Simulation summary

With OFR2, we obtain for monoclinic Cr3Te2Se2 [C2/m, No. 12] (ferromagnetic (010) planes stacked antiferromagnetically) a magnetic moment per atom of 0.0 μB per atom.
Calculations on tetragonal WCo8 [I4/mmm, No. 139] with LDA yield a magnetic moment per atom of 1.0 μB per atom.